PBEsol gives Ni<sub>6</sub>CuAu [P2/c] (2/2 SL) an average distance between Cu and its 12 nearest neighbours of 2.521 angstrom and an average distance between Au and its 12 nearest neighbours of 2.555 angstrom.